We ran r2SCAN+rVV10 on tetragonal SnPd2Rh (P4/mmm) and found that its density of states within about 0.2 eV of the Fermi energy is 0.929 states/eV per atom and its avg. Fermi velocity v_F is 3.098 10⁵ m/s.

We ran PET-OMAD-S (machine-learned potential) on orthorhombic In4NP2Bi (Pmm2) and found that its bulk modulus is 64 GPa.

We ran r2SCAN meta-GGA on Y3Ir2Au (P4/mmm) and found that its cell volume per atom is 21.0 Å³ per atom.

We ran r2SCAN+D3(BJ)-ATM on chalcostibite copper antimony disulfide and found that its calculated minimum direct energy gap is 1.048 eV. Experimentally, it has a smallest direct gap of 1.6 eV (300 K, optical absorption).

We ran r2SCAN+rVV10 on hexagonal ZnLaSi (P-6m2) and found that its density of states within about 0.2 eV of the Fermi energy is 0.672 states/eV per atom and its avg. Fermi velocity v_F is 3.426 10⁵ m/s.

We ran HSE12s on tetragonal ZnRh2Ge (P4/mmm) (remark: without LO-TO splitting) and found that its highest Γ-point phonon frequency is 241 cm⁻¹.

We ran PBEsol+DMFT on MnP-type nickel monosilicide and found that its largest long-lived d-shell local moment in the paramagnetic state is 0.040 μB, its max. d-shell μ_inst is 0.973 μB and its mass enhancement factor is 1.107.

When tetragonal YLiTe2 (P4/mmm) is calculated with DFT (PBEsol) (remark: without LO-TO splitting), the highest Γ-point phonon frequency is 206 cm⁻¹.